CuScOS (R-3m, #166)
functional: r2SCAN meta-GGA
remark: without LO-TO splitting
maximum zone-center phonon frequency (no LO-TO splitting): 514 cm-1

Rb2In3 (I4/mmm, #139)
functional: r2SCAN meta-GGA
vibrational Helmholtz free energy at 50 K: 11 meV atom⁻¹
vibrational Helmholtz free energy at 100 K: -1 meV atom⁻¹
vibrational Helmholtz free energy at 200 K: -41 meV atom⁻¹
vibrational Helmholtz free energy at 298 K: -92 meV atom⁻¹
vibrational Helmholtz free energy at 600 K: -295 meV atom⁻¹
vibrational Helmholtz free energy at 1000 K: -624 meV atom⁻¹